Computed values

Ga substituting for Ge (next to 1 C) in Ge2SiC (space group P3m1) (1 in 18) was studied in GGA-PBE, where its ΔE_sub equals 0.09 eV. Within rVV10, a sheet of TiFeI6 (space group R3) (1L) is found to have a maximum site-projected spin moment of 3.426 μB. Within GGA-PBE, a FeBC(10-10) slab (space group P63mc) (4.7 Å thick film) is found to have a calculated E_gap of 0.00 eV. a Hg2SSe(11-20) slab (space group P3m1) (6.5 Å thick film) was studied in GGA-PBE, where its electron affinity χ equals 4.53 eV. Pb3GeSn2 (space group P3m1) was studied in PBE+SOC, where its electronic DOS in a window of about ±0.4 eV centered on the Fermi energy equals 0.186 states/eV per atom. an In2NP(11-20) slab (space group P3m1) (3.9 Å thick film) was studied in PET-OMat-S (machine-learned potential), where its specific surface energy equals 0.37 J m-2. A substitutional Mg impurity at the Na site in calcite-type NaNO3 (1 out of 8) was studied in GGA-PBEsol, where its calculated largest spacing between adjacent energy levels near the Fermi level equals 2.955 eV and its calculated energy gap between occupied and unoccupied states equals 0.000 eV. Within GGA-PBE, a neutral vacancy on the O sublattice (next to 6 Mg) in Mg3ZnO4 (space group Pm-3m) (32-atom cell, chemical potentials of the pure elements) is found to have an E_f of 6.66 eV. A substitutional Ge impurity at the N site (site 2 of 4) in α-Si3N4 (space group P31c) (1 out of 16) was studied in GGA-PBE, where its lattice constant a equals 8.143 angstrom, its lattice parameter c equals 5.583 angstrom, its ⟨d⟩ from the doped site to its 3 NNs equals 2.186 angstrom and its lattice volume change on a per-atom basis equals 6.209 %. The (010) surface of TiNbO4 (space group Cmmm) (13.6 Å film) was studied in GGA-PBEsol (remark: doubtful: it includes the strain energy of another functional's geometry), where its specific surface energy equals 0.58 J m-2. Within rVV10, neutral antisite Mo on the Se sublattice (site 3 of 3) in Mo4SSe3Te4 (space group P3m1) (48-atom cell, chemical potentials of the pure elements) (remark: doubtful) is found to have an E_f of 4.67 eV. a ThRh2(10-10) slab (space group P63/mmc) (8.1 Å thick film) was studied in r²SCAN, where its electronic DOS in a window of about ±0.2 eV centered on the Fermi energy equals 0.699 states/eV per atom. Experiment gives bulk GaP (F-43m) a band gap of 2.24 eV (300 K). a zinc-blende GaP(110) slab (space group F-43m) (3.9 Å thick film) was studied in GGA-PBE, where its calculated E_gap equals 1.90 eV. Measurements on bulk C (diamond, Fd-3m) find a band gap of 5.5 eV (298 K). The (110) surface plane of cubic diamond (C) (3.8 Å film with H-terminated surfaces) was studied in HSE06@PBE, where its calculated E_gap equals 3.59 eV. Within GGA-PBE, orthorhombic Mo2NiB2 is found to have an electronic DOS in a window of about ±0.2 eV centered on the Fermi energy of 0.365 states/eV per atom. Within HSE, an YScAlN3(11-20) slab (space group P3m1) (4.8 Å thick film) is found to have a calculated smallest direct gap of 1.457 eV.